The (100) face of tetragonal Sc2ZrAl5 [I4/mmm] (10.2 Å thick) was studied in DFT-r2SCAN, where its vacuum work function equals 3.82 eV.
The (10-10) face of hexagonal VRu3 [P63/mmc] (4.7 Å thick) was studied in DFT-r2SCAN, where its vacuum work function equals 4.78 eV.